{"formula": "PdSn4", "sg": "Ccce", "xc": "DFT-r2SCAN", "real part of the relative permittivity at 633 nm": -16, "optical dielectric constant (imaginary part, 633 nm)": 37}
{"formula": "VGaAl2", "sg": "I4/mmm", "xc": "DFT-r2SCAN", "C11 [GPa]": 248, "C12 [GPa]": 109, "C13 [GPa]": 48.1, "C33 [GPa]": 285, "C44 [GPa]": 103, "C66 [GPa]": 149}
{"formula": "Ba₃ZnGe₂O₈", "sg": "P-3m1", "xc": "DFT-r2SCAN", "density of states effective mass for electrons [m0]": 0.38, "conduction-band effective DOS at 300 K [per cm³]": 5.9e+18, "ΔE to next CB [eV]": 1.71, "hole mass [m0]": 3.5, "valence band DOS mass [m0]": 14, "effective valence band density of states (300 K) [per cm³]": 1.3e+21}
{"formula": "MnZrV2O6", "sg": "P1", "xc": "r²SCAN+U", "magnetic moment per atom [μ_B/atom]": 0.10}
{"formula": "neptunium zinc arsenide (NpZn₃As₃)", "sg": "R-3", "xc": "DFT-r2SCAN", "me* (∥ ab) [m0]": 0.30, "electron effective mass along c [m0]": 1.0}
{"formula": "Mg-Pd-Ga compound Mg₃Pd₃Ga", "sg": "R-3m", "xc": "DFT-r2SCAN", "calculated electronic band gap [eV]": 0.00}
{"formula": "Ti-V-Mn compound TiV₅Mn₄", "sg": "P4/mmm", "xc": "r²SCAN + SOC", "magnetocrystalline anisotropy energy per unit volume [MJ/m³]": -0.21, "magnetocrystalline anisotropy (MCA) [meV per magnetic atom]": -0.020, "spin-only saturation magnetization μ₀M_s [T]": 0.09}
{"formula": "indium hafnium telluride (InHfTe₂)", "sg": "R3m", "xc": "r²SCAN+rVV10", "unscreened Drude plasma energy [eV]": 3.07, "smallest principal value of unscreened ħω_p [eV]": 2.00, "lowest plasmon frequency [eV]": 15.24, "total solar absorptance of an opaque surface [%]": 55, "visible light transmittance of a 10 nm film [%]": 45, "hyperbolic window width [eV]": 0.00}
{"formula": "Ca-Y-Ag compound CaYAg₁₀", "sg": "Pmmm", "xc": "DFT-r2SCAN", "EFG Vzz (Ca) [×10²¹ V/m²]": 2.24, "η of the EFG at Ca": 0.09, "magnitude of the Ca quadrupole coupling constant [MHz]": 2.21, "max. NQR freq. (Ca) [MHz]": 0.474, "EFG Vzz (Y) [×10²¹ V/m²]": 6.13, "η of the EFG at Y": 0.19}
{"formula": "magnesium aluminum oxide (MgAl₂O₄)", "sg": "Pnma", "xc": "DFT-r2SCAN", "c-axis hole mass mh,c [m0]": 0.95, "effective mass of holes in the a direction [m0]": 1.6, "m*h,b [m0]": 6.0}
{"formula": "titanium germanide (Ti₃Ge)", "sg": "Pm-3m", "xc": "DFT-r2SCAN", "average Bader volume of Ti [Å^3]": 13.3, "average Bader volume of Ge [Å^3]": 23.9}
{"formula": "barium gadolinium tantalum oxide (Ba₂GdTaO₆)", "sg": "Fm-3m", "xc": "DFT-HSE06", "calculated minimum direct band gap [eV]": 4.88, "calculated Eg (with SOC) [eV]": 4.73}